Simulation summary

crystal	symmetry	case	theory	result
AgNiAsBr	R3m	at 1.5 GPa	PBE+SOC	density of states within about 0.2 eV of the Fermi level 0.648 states/eV per atom; mean Fermi velocity 3.302 10⁵ m/s
Co₃Ni₃Pd₂	Pm, no. 6	-2% biaxial strain in the (001) plane	DFT-PBE	density of states within about 0.2 eV of the Fermi level 1.254 states/eV per atom; spin polarisation near the Fermi level -77.35 %; largest spin moment on one atom 1.833 μB; energy relative to the unstrained cell 11.71 meV/atom; mean in-plane stress, positive in tension -7.923 GPa